Zr2SnPbO6 (space group #123) by HSE06@PBE => calculated minimum direct band gap 3.099 eV
TiAlSnLaO6 (space group #216) by r2SCAN meta-GGA => E_f -3.03 eV/atom
rutile HfO2 (space group P42/mnm), +2% uniaxial strain along [110] by HSE06@PBE => calculated bandgap energy 5.75 eV; vs expt.: unstrained HfO2 (phase not stated): band gap 5.9 eV
Ni9PtFeMn (space group #38) by SevenNet-0 (machine-learned potential) => atomic volume 11.4 Å³ per atom
SnHf2GeO8 (space group #65), (010) biaxial strain, ε = -1.5% by PBE0@PBE => calculated minimum direct band gap 4.848 eV
zinc-blende SiGe (space group F-43m), +1.5% biaxial strain in the (001) plane by GLLB-SC (remark: doubtful: the result may have an error that comes from the set-up or the analysis) => conduction-band effective mass 0.29 m0
TiO2 (space group #62) by r2SCANh => calculated bandgap energy 4.27 eV; vs expt.: TiO2 (anatase, I41/amd): band gap 3.2 eV (bulk)
MoLaGe3 (space group #194) by SCAN => electronic DOS in a window of about ±0.2 eV centered on the Fermi energy 0.330 states/eV per atom